Computed values

Ta₃W₃Re₂C₅N₃ (space group Pmm2), point defect Hᵢ
functional: r2SCAN
binding energy (BE) of one additional H atom: -1.04 eV
relaxation volume of one H interstitial: 2.6 Å3
change in the cell's net magnetic moment due to a single hydrogen interstitial: 0.00 Bohr magnetons